Formula, Case, Theory, Remark, Result
"nitrogen dangling bond with two Si neighbours and one Ga neighbour plus an added F atom, near the interface of Si₃N₄ grown on the polar faces of Al₀.₂₅Ga₀.₇₅N", 1.4 Å into amorphous Si₃N₄ from interface 1 (metal-polar Al₀.₂₅Ga₀.₇₅N(0001)/Si₃N₄), HISS, one site in one model; a lower structure may be missing; the passivant doesn't stay bonded at the defect; the defect moves or rebonds away from this site; the same calculation in HSE06 missed its lab check, transition level above valence band of Al0.25Ga0.75N (-1/-2) 3.31 eV
"Se substituted for the threefold N of a dangling bond backed by two Al and one Ga, near the interface of SiO₂ with the polar faces of Al₀.₂₅Ga₀.₇₅N", "SiO₂/Al₀.₂₅Ga₀.₇₅N interface 2, nitrogen-polar (0001̄) orientation of the Al₀.₂₅Ga₀.₇₅N, 1.0 Å into the Al₀.₂₅Ga₀.₇₅N", TASK, one site in one model; one charge is only metastable; the same calculation in HSE06 missed its lab check, transition level above valence band of Al0.25Ga0.75N (+1/0) -0.08 eV